Simulation summary

vacuum-separated ZrO<sub>2</sub> (111) slab containing 5 cation planes and constructed from the non-centrosymmetric orthorhombic structure (space group Pca2_1), polar axis ∥ c, double-sided HF adsorption at 4 per 46 Å² per face by r²SCAN+rVV10 (remark: not checked against measurements) → mean M–(μ_3-O) bond distance on the face with positive bound charge 2.12 Å, average Bader charge of 3-fold coordinated O on the positive polar surface -1.30 e, mean M–(μ_4-O) bond distance on the face with positive bound charge 2.21 Å, average Bader charge of 4-fold coordinated O on the positive polar surface -1.34 e, mean metal–OH distance for OH bonded to 2 metal atoms at the positive polar face 2.18 Å, average net Bader charge of 2-fold cation-coordinated OH at the positive polar surface -0.67 e